At the transition-state theory on optB88-vdW//r2SCAN+rVV10 (no better than guessing on published processes) level, the initial uptake of tricarbonyl(trimethylenemethane)ruthenium with no inhibitor on Si(100)-(2×1), with one NH2 and one H on each dimer, and every NH2 on the same side of the row versus amorphous SiO2 with 4.1 OH per nm² (precursor pressure of 10 Pa) (remark: r2SCAN+rVV10 missed its lab check on sticking probabilities; first steps on ideal surfaces, not a film's selectivity; one patch of a glass that a learned potential made; the limits are for a further step that takes 1 s or no time; the reference surface relaxed to a lower form; the slab has a lower form; this approach missed its lab check on selectivity) shows a lower bound on log10 of the nitrided Si to SiO₂ uptake-rate ratio at 150 °C of -12.1, a lower bound on log10 of the nitrided Si to SiO₂ uptake-rate ratio at 250 °C of -9.6, a lower bound on log10 of the nitrided Si to SiO₂ uptake-rate ratio at 350 °C of -7.8, a log10 uptake-rate ratio of nitrided Si to SiO₂, upper limit, at 150 °C of -6.1, a log10 uptake-rate ratio of nitrided Si to SiO₂, upper limit, at 250 °C of -2.8 and a log10 uptake-rate ratio of nitrided Si to SiO₂, upper limit, at 350 °C of -0.3.